DFT results

We ran DFT-LDA on CdZnTe2 in I-42d and found that its average volume per atom is 30.3 A^3/atom.

When W2Ti2S7Se in P3m1 (+1.5% biaxial strain in the (0001) plane) is calculated with HSE06+D3(BJ), the average volume per atom is 18.1 A^3/atom.

When Bi1 I6 In1 Na2 in R3, #146 is calculated with PET-OMAD-S (machine-learned potential), the average volume per atom is 40.5 A^3/atom.

We ran GGA-PBEsol on Mg3 Se4 Zn1 in R-3m, #166 and found that its average volume per atom is 19.8 A^3/atom.

When Pb2 S3 Sr1 in Immm, #71 is calculated with r2SCAN meta-GGA, the average volume per atom is 27.0 A^3/atom.

When Hg1 Se2 Zn1 in P-4m2, #115 (external pressure of 1.5 GPa) is calculated with r2SCAN meta-GGA, the average volume per atom is 25.3 A^3/atom.

When Mg1 Pd2 Ru1 in P4/mmm, #123 is calculated with r2SCAN meta-GGA, the average volume per atom is 14.8 A^3/atom.

When Ir4 P4 S3 Te1 in R3, #146 is calculated with HSE06 hybrid DFT, the average volume per atom is 15.9 A^3/atom.

When Mg1 S1 Se1 in Cm, #8 is calculated with DFT-LDA, the average volume per atom is 21.7 A^3/atom.

We ran GGA-PBEsol on Mg2 S3 Se1 Sn2 in Pmm2, #25 and found that its average volume per atom is 28.4 A^3/atom.

We ran HSE06 hybrid DFT on ScSbSe in P4/nmm and found that its average volume per atom is 23.9 A^3/atom.

When Hf3 O8 Sn1 in Immm, #71 is calculated with optB88-vdW, the average volume per atom is 12.6 A^3/atom.